Calculated properties

ω-Zr in No. 191 by PBE (remark: without LO-TO splitting) => ω_max(Γ) 142 cm^-1
rock-salt LaS, +3% biaxial strain in the (001) plane by PBEsol => electron-phonon resistivity at 300 K 17.2 uOhm cm; vs observed: unstrained LaS (NaCl type, Fm-3m): resistivity 30 μΩ cm
anatase TiO2, at 7.5 GPa by PET-OMAD-S (machine-learned potential) => arithmetic mean of the Voigt and Reuss shear moduli 55.61 GPa, E_Hill 152.4 GPa, elastic tensor component C11 420.9 GPa, elastic tensor component C12 151.2 GPa, elastic tensor component C13 156.6 GPa, elastic tensor component C33 180.4 GPa; vs observed: TiO2 (phase not stated) at ambient pressure: shear modulus 112 GPa (298 K, isotropic average from single-crystal elastic constants), Young's modulus 283 GPa (298 K, isotropic average from single-crystal elastic constants)
WMoSi in R3m by PBEsol => density ρ 11.53 g/cm³, nearest-neighbor distance averaged over all atoms 2.656 angstrom, length of lattice vector a 2.813 angstrom, cell parameter along the c axis 19.40 angstrom, mean distance between the silicon site and the 6 closest atoms 2.660 angstrom